diamond cubic Si [Fd-3m], complex of a substitutional Ga atom and an interstitial Mn atom, charge 0, spin 2, about Cs symmetry, nucleus: Si with 4 Si at 2.33 to 2.36 Å, 4.82 Å from the atom with the most spin, mean of 2 alike by HSE06 (remark: the isotropic part lacks core polarization) → smallest-magnitude principal value of the ²⁹Si hyperfine tensor -3.88 MHz, ²⁹Si A-tensor principal component of second-largest magnitude -3.95 MHz, silicon-29 hyperfine interaction along the principal axis of strongest coupling -6.39 MHz